| compound | space group | case | method | remark | highest optical phonon frequency at Γ [cm^-1] | lab value |
|---|---|---|---|---|---|---|
| Ag3 In1 | P-3m1, no. 164 | (0001) in-plane biaxial strain of +1.2% | PBEsol | without LO-TO splitting | 168 | - |
| Hg1 O4 S1 | F-43m, no. 216 | - | MACE-MPA-0 (machine-learned potential) | without LO-TO splitting | 1044 | - |
| zinc-blende AlP | - | - | PBEsol | without LO-TO splitting | 436 | zone-centre TO phonon = 13.2 THz |
| B1 C1 Ce1 | I4mm, no. 107 | - | PET-OMat-S (machine-learned potential) | without LO-TO splitting | 1343 | - |